Calculated properties

- Si(111), with one CH3 on each top Si atom, one impact of a neutral 50 eV Ar atom, incident along the normal, aimed at a point 0.1 Å from the highest Si atom, on a line that passes 0.96 Å from H 2.3 Å above the top and 0.99 Å from H 2.3 Å above the top, slab at 0 K: RPBE on r2SCAN geometries (remark: not checked against measurements; a longer run might end differently; one trajectory, not a mean) lasting energy change (of the relaxed slab holding the Ar and whatever left it, at rest, over the untouched slab and the free projectile) 11.63 eV